ZnAu2GeS4 in P-4, temperature: 300; Boltzmann equation in the hybrid HSE06 (remark: relaxed again to a volume 12% larger than its try's); HSE06-BTE ⟨κ_l⟩ at 300 K 4.78 W/m·K; phonon thermal conductivity κ_ph at 300 K in the direction of poorest heat conduction, calculated with HSE06 3.88 W/m·K; κ_L,max/κ_L,min (HSE06, 300 K) 1.7; mean fractional phonon linewidth ⟨Γ/ω⟩ at T = 300 K from HSE06 1.4 %; wave-like tunneling fraction of κ_L at 300 K from the Boltzmann transport equation with HSE06 1.02 %
MoCrB2 in Amm2; r²SCAN; V/N 9.5 Å³/atom
FePt3Be2 in P4/mmm; r²SCAN; formation enthalpy -0.65 eV/atom
Sc2WO6 in P321; r2SCANh; net magnetic moment μ 0.00 Bohr magnetons per atom
GdTa7O19 in P-6c2; r²SCAN (remark: the magnetic order is undecided); net magnetic moment μ 0.26 Bohr magnetons per atom
Nb5SiSb2 in Pnma, (010) surface plane; r2SCAN+rVV10; surface energy γ 1.45 J m⁻²
2H-CuAlO2 in P63/mmc; r²SCAN; net magnetic moment μ 0.00 Bohr magnetons per atom
Gd7ScMo6O30 in R-3; r2SCAN+U; shear modulus μ 61 GPa; elastic modulus 161 GPa